1. InGa2BAsP3 [Cm]: vdW-DF2 reciprocal of the direction-averaged inverse hole effective mass 0.177 m0
2. strontium dioxide [Immm]: DD-RSH-CAM calculated energy band gap 6.57 eV